Simulation summary

[r2SCAN+rVV10] short-circuited metal-insulator-metal stack (metal: Mo(110), insulator: wurtzite Al0.67Sc0.33N(0001)), 8 cation planes thick, ordered alloy with zigzag chains of the rarer cation, bcc Mo strained to fit the film, abrupt single-domain model, with 1/3 N added for each outermost cation at its top interface, polarized toward the top interface, at the interface that the polarization points toward (remark: not checked against measurements): number of contacts per unit area between film N and electrode Mo atoms = 10.9 per nm², shortest contact distance between film N and electrode Mo atoms = 1.99 Å, avg. contact length, film N to electrode Mo = 2.07 Å, number of contacts per unit area between film Sc and electrode Mo atoms = 13.3 per nm², shortest contact distance between film Sc and electrode Mo atoms = 2.97 Å, avg. contact length, film Sc to electrode Mo = 3.52 Å